Calculations on orthorhombic antiperovskite Ba3SiO with r²SCAN+rVV10 yield a highest lattice vibrational frequency of 308 cm-1, a mean vibrational frequency of 130 cm-1, a Debye temperature from the mean phonon frequency of 249 K, a largest frequency gap in the phonon band structure of 0 cm-1, a phonon zero-point energy EZP of 24.2 meV atom⁻¹ and a gravimetric heat capacity at constant volume (298 K) of 0.262 J/g·K.